monoclinic hafnium oxide (space group P2_1/c, no. 14), La_Hf–Lu_Hf center, charge -1, spin 1/2, about C1 symmetry, nucleus: Lu with 7 O at 2.13 to 2.47 Å, part of the defect, 2.14 Å from the atom with the most spin / HSE06 (remark: this charge is never the stable one; the isotropic part lacks core polarization) / principal ¹⁷⁵Lu hyperfine value (smallest in size) -50.0 MHz / principal ¹⁷⁵Lu hyperfine value (middle in size) -58.7 MHz / principal ¹⁷⁵Lu hyperfine value (largest in size) -61.2 MHz